compound & space group & system & method & remark & result \\
\hline
MgZn5SeTe5 & #1 & Hg dopant on a Zn site (HgZn) (site 1 of 5), site fraction 1/10 & DFT-r2SCAN & - & unit cell dimension a 4.321 Å; b 7.117 Å; c-axis lattice parameter 11.47 Å; average bond length at the dopant site (4 nearest neighbors) 2.778 Å; ΔV_atom/V_atom 1.850 % \\
Ti2CoGa3 & #194 & (10-10) surface plane, slab thickness = 8.7 Å & HISS & - & density of electronic states g(E) within roughly 0.2 eV on either side of the Fermi level 0.264 states/eV per atom; spin polarization ratio near the Fermi energy 4.13 %; largest atomic spin magnetic moment 1.702 Bohr magnetons \\
TiRuRhZn & - & (110)-oriented film, approx. thickness 8 Å, Pd instead of the outermost Rh & optB86b-vdW & doubtful & density of electronic states g(E) within roughly 0.2 eV on either side of the Fermi level 0.590 states/eV per atom \\
Ag2CuAl2 & Imm2 & neutral Cu-on-Ag antisite (next to 6 Ag, 2 Al and 4 Cu), 35-atom cell, from the pure elements & DFT (LDA) & doubtful: it includes the strain energy of another functional's geometry & defect formation enthalpy ΔH_f 0.4 eV \\
Al2B3P4As & #160 & (11-20) surface plane, slab thickness = 3.5 Å & DFT-HSE06 & - & computed energy gap 1.5 eV \\
Ca3YZr2N6 & - & (010)-oriented film, ~10 Å thick ({11-20} of the parent hexagonal lattice), outermost Ca replaced by Cd & DFT-r2SCAN & - & work function Φ 5.1 eV \\
LiCdInTe2Se & #1 & - & r²SCAN+D4 & - & computed energy gap 1.6 eV \\
CaLa2Ni2 & Cmmm & (100) surface, 8.3 Å film & DFT-r2SCAN & - & mean nearest-neighbour distance 2.649 Å; geometric slab thickness excluding atomic radii 6.873 Å; shortest interatomic distance 2.366 Å \\
CoPt2Ni4 & - & (100)-oriented film, ~8 Å thick, indexed on the ordered crystal's axes & DFT-PBEsol & - & net magnetization 0.8 Bohr magnetons per atom \\
WMoS3Se & - & sheet & DFT-r2SCAN & doubtful & EA 4.3 eV \\
Rb2NiS2 & - & (010) film, about 11 Å thick (on the ordered crystal's own axes), with O for the outermost S & HSE12 & - & computed energy gap 1.2 eV \\
Hf3ZrN3 & R3m & (11-20) surface, 6.4 Å film & DFT-r2SCAN & - & computed energy gap 0.0 eV \\
Ta2RuCo5 & #65 & W dopant on a Ta site (WTa), site fraction 1/8 & DFT-HSE06 & - & density of electronic states g(E) within roughly 0.4 eV on either side of the Fermi level 0.303 states/eV per atom \\
Mo2CoB2 & #71 & - & r²SCAN+rVV10 & - & density of electronic states g(E) within roughly 0.2 eV on either side of the Fermi level 0.516 states/eV per atom \\
YMn2Si2 & #139 & (100) surface plane, slab thickness = 5.8 Å & DFT-HSE06 & - & density of electronic states g(E) within roughly 0.2 eV on either side of the Fermi level 0.461 states/eV per atom; spin polarization ratio near the Fermi energy 5.61 %; largest atomic spin magnetic moment 3.674 Bohr magnetons \\
NbWO4 & #109 & neutral W vacancy defect (VW), 36-atom supercell, referenced to the pure elements & DFT-r2SCAN & - & defect formation enthalpy ΔH_f 1.0 eV \\
HfTiTaPd & #99 & (110) surface plane, slab thickness = 9.1 Å & r²SCAN+SOC & - & density of electronic states g(E) within roughly 0.2 eV on either side of the Fermi level 1.014 states/eV per atom \\
GeSi15 & Amm2 & neutral He interstitial, 32-atom cell & PBE0@PBE & - & computed width of the largest electronic gap close to E_F 1.731 eV; computed ε(lowest unoccupied) − ε(highest occupied) 1.731 eV \\
Sc2Ni & #227 & Co dopant on a Ni site (CoNi), site fraction 1/8 & DFT-HSE06 & doubtful: it includes the strain energy of another functional's geometry & energy of substitution 1.0 eV \\
Sr2Rh3Sb4 & #69 & - & DFT-r2SCAN & - & unit cell dimension a 6.004 Å; b 10.64 Å; c-axis lattice parameter 13.50 Å; density ρ 7.477 g/cm³; mean nearest-neighbour distance 2.815 Å; shortest interatomic distance 2.623 Å \\
A15 Ta3Sn & - & Mg dopant on a Sn site (MgSn), site fraction 1/8 & DFT-HSE06 & - & density of electronic states g(E) within roughly 0.4 eV on either side of the Fermi level 0.859 states/eV per atom \\
ReCr2O6 & P42/mnm & (100) surface, 9.0 Å film & HISS & - & net magnetization 0.7 Bohr magnetons per atom \\
ZrPt2Si2 & #129 & (100) surface plane, slab thickness = 5.8 Å & r²SCAN+SOC & - & density of electronic states g(E) within roughly 0.2 eV on either side of the Fermi level 0.592 states/eV per atom \\
Ir2Rh & I4/mmm & - & DFT-r2SCAN & - & mean atomic volume 14 A^3/atom \\
MgIr2 & P63/mmc & (10-10) surface, 13.4 Å film & optPBE-vdW & doubtful: it includes the strain energy of another functional's geometry & surface energy γ 1.9 J m⁻² \\
MgLaSn & #139 & neutral La vacancy defect (VLa), 30-atom simulation cell & DFT-HSE06 & doubtful: the average over energy may be far from the value at the Fermi level itself, and can even change the other way & density of electronic states g(E) within roughly 0.4 eV on either side of the Fermi level 0.420 states/eV per atom \\
CdGaAsS & #160 & (11-20) surface plane, slab thickness = 4.0 Å & DFT-HSE06 & - & computed energy gap 3.0 eV \\
A15 Ti3Ir & #223 & - & vdW-DF3-opt2 & - & density of electronic states g(E) within roughly 0.4 eV on either side of the Fermi level 1.353 states/eV per atom \\
Nb2TiSe6 & - & P dopant on a Se site (PSe) (next to 1 Nb and 2 Ti) in a sheet, site fraction 1/18 & DFT-HSE06 & - & density of electronic states g(E) within roughly 0.4 eV on either side of the Fermi level 0.337 states/eV per atom \\
La2PdAl6 & - & (10-10) film, about 10 Å thick (on the ordered crystal's own axes) & MS0 & - & density of electronic states g(E) within roughly 0.2 eV on either side of the Fermi level 0.427 states/eV per atom \\
Zr3Pt3ZnGa2 & Amm2 & - & DFT-PBEsol & - & formation energy from the elements -1.0 eV atom⁻¹ \\
AgZn2GaO4 & #121 & - & DFT-HSE06 & - & mean atomic volume 13 A^3/atom \\